First-principles data

Formula	Symmetry	Case	Method	Remark	Result
adatom of Zr on free-standing monolayer ZrNCl (β)	-	-	HSE06 hybrid DFT	depends on the cell's size; the same atoms are lower as another defect; such values missed their lab check	charge-state transition level (2+/+) referenced to the VBM 1.86 eV; charge-state transition level (2+/+) under the CBM 1.03 eV; (+2/+1) charge transition level relative to the vacuum level -5.57 eV
AlN(10-10) surface with each top-layer Al capped by one OH and each top-layer N by one H	-	band of the bend of OH bonded to Al and Hf (the higher in wavenumber of 2 such; one mode per cell) at the reacting site after the step O-H* + Hf(NMe2)4 → O-Hf(NMe2)3* + HNMe2, 0.9 nm² cell	DFT (PBEsol)	not checked against measurements; the product may have lower forms	integrated IR absorption intensity per cell, polarised along the surface normal 25 km/mol
added oxygen atom in amorphous Ru50Ti50	-	in one cell, at the highest saddle of the easiest endless path, with nearby atoms Ti 1.92, Ti 2.00, Ti 2.02, Ru 2.11, Ru 2.19 Å away, without zero-point energy	PBEsol on rescaled r²SCAN geometries	not checked against measurements; for H in metallic glasses such barriers are mostly above the measured ones; a learned potential made the glass	activation energy Qp for permeation from gaseous triplet O2 on a per-atom basis -2.32 eV; activation energy for diffusion 1.72 eV
the reaction CH3CH(CH3)NCHCH3* → CH3CH(CH3)NCCH3* + H* on Co/Si-terminated CoSi2(110)	-	-	rev-vdW-DF2	this method missed its lab check	activation barrier relative to the adsorbed reactant 0.47 eV; transition-state energy relative to the gas-phase reactant -1.22 eV
Ir_Si in IrSi(011) (Si termination, depth 2.7 Å)	-	axes b < a < c	rev-vdW-DF2	this method missed its lab check on pure metals; a whole plane shifted sideways, so it may depend on the slab's size	substitution energy of Ir for Si relative to bulk Ir and bulk Si 3.53 eV
ceria (CeO2)	Fm-3m	Cu on Ce's site	r2SCAN meta-GGA	this charge state isn't settled	QTAIM charge of the Cu atom with the defect in the +5 charge state 1.35 e; QTAIM charge of the Cu atom with the defect in the +2 charge state 1.33 e; QTAIM charge of the Cu atom with the defect in the -1 charge state 1.29 e; QTAIM charge of the Cu atom with the defect in the -2 charge state 1.16 e; QTAIM charge of the Cu atom with the defect in the -3 charge state 0.97 e
rock salt GaN with Sr on 4.17% of the cation sites and Ti on 4.17% of the cation sites	-	stress-free, one quasi-random Ga44Sr2Ti2N48 cell	DFT-LDA	the same calculation in r2SCAN+rVV10 missed its lab check	energy relative to the wurtzite phase 757.4 meV per formula unit
Br-loss step SiBr2* → SiBr* + Br* on the ScSi(010) slab (Sc/Si-terminated, bulk cell edges c < a < b)	-	-	r²SCAN+rVV10//rev-vdW-DF2	the same calculation in rev-vdW-DF2 missed its lab check; no saddle was found on the path	maximum energy along the proposed reaction path, relative to the adsorbed reactant 0.00 eV; highest energy on the proposed pathway, relative to the vapour-phase reactant -3.65 eV
β-Si3N4(0001) with 6.0 × 10^14 cm⁻² NH2 and 6.0 × 10^14 cm⁻² NH	-	etch step (*N)2(*NH)Si(NH2) + HF(g) + HF(g) → (*N)2(*NH)SiF + HF(g) + NH3(g) (HF replacing NH2, with a second HF as the proton's relay), 1.50 nm² cell	HSE06-D3(BJ)//r²SCAN+rVV10	not checked against measurements; a proton is already shared or passed in the adsorbed state	initial-state coadsorption energy E_coads for both molecules (negative values indicate binding) -1.53 eV
AlHI* → AlI* + H* on η2-CuAl(001) (Al/Cu-terminated, axis convention b < c < a)	-	-	RPBE//rev-vdW-DF2	this method puts whole depositions too far uphill	ΔrE for separately adsorbed species 0.13 eV
diffusion of the pair of substitutional P and a vacancy on Ni sites along the Σ3 (111)[1-10] symmetric tilt grain boundary in CsCl-type NiAl	-	-	DFT (PBEsol)	not checked against measurements; a path might leave an antisite behind; a lower path may exist	migration energy along [1-10] 2.02 eV; migration energy along [11-2] 2.02 eV; lowest activation energy for migration along the boundary minus that in the bulk 0.06 eV; migration barrier in the easiest direction minus the bulk's, plus the segregation energy -1.36 eV
AuAl2	Fm-3m, cubic	vacancy-mediated iridium diffusion, on Al's site, paired with a vacancy of Al	r2SCAN meta-GGA	-	net Bader charge of the Ir atom in the transition state -1.54 e; μ(Ir) at the transition state 0 μ_B; relaxation volume ΔV_rel at the transition state -9.9 Å^3; closest Ir-Al contact in the saddle-point configuration 2.56 Å; closest Ir-Au contact in the saddle-point configuration 2.68 Å